Computed values

Cl occupying the oxygen site in amorphous 1:3:6 In-Ga-Zn oxide, O site coordinated by one Ga (1.85 Å), two Zn (1.96, 2.05 Å) and one In (2.63 Å) in the pristine host
functional: r2SCAN
remark: a learned potential made the glass; not checked against measurements; one site in one model
reaction energy Er for occupying the vacant O site from ½Cl2 (charge state going from 0 to +1, electron chemical potential at the CBM, negative if downhill): -2.28 eV
reaction energy Er for occupying the vacant O site from ½Cl2 (charge state going from +2 to +1, electron chemical potential at the CBM, negative if downhill): -1.87 eV

beryllium–carbon neutral-atom pair in isolation, lowest state found, V(r)/(Z_1Z_2e²/4πε_0r)
functional: scalar-relativistic r2SCAN
remark: not checked against measurements
φ(r = 0.25 Å): 0.307
φ(r = 0.3 Å): 0.246
φ(r = 0.35 Å): 0.198
φ(r = 0.4 Å): 0.161
φ(r = 0.45 Å): 0.133
φ(r = 0.5 Å): 0.112